Within B3LYP-D4/C-PCM with 12 explicit outer waters, WF(OH)4(H2O)⁻ (aq) (octahedral, spin multiplicity 3) is found to have an av. W–F bond distance of 2.072 Å, an average W–OH bond length of 2.018 Å, a mean W–O(H2O) bond length of 2.220 Å, a number of hydrogen bonds accepted from the solute by outer-shell water molecules of 6 and a number of hydrogen bonds accepted from outer-sphere water molecules of 7.